First-principles data

PET-MAD-S 1.6 (machine-learned potential) run on MgPbSeTe [R3m] finished: bulk modulus = 46 GPa
PBEsol run on TiNiAl2 [Cmcm] (remark: without LO-TO splitting) finished: highest optical phonon frequency at Γ = 415 cm-1
r2SCAN+rVV10 run on MoNb5CN5 [P3m1] finished: DOS within ~0.4 eV of EF = 0.241 states/eV per atom
MACE-MPA-0+D3(BJ) (machine-learned potential) run on Cd2SrTeO6 [R-3] finished: volume = 14.2 A^3/atom
PET-OMAD-S (machine-learned potential) run on GaIn5As2Sb4 [C2], (001) plane strained biaxially by +1.5% (remark: without LO-TO splitting) finished: highest optical phonon frequency at Γ = 209 cm-1
HISS+SOC run on intermetallic Pd3AuZn4 [P4/mmm] finished: calculated E_gap = 0.00 eV
HSE06 run on In5N3As2 [R3m] finished: calculated E_gap = 0.00 eV
HSE06 run on NiAs-type NbS finished: formation energy per atom = -1.08 eV per atom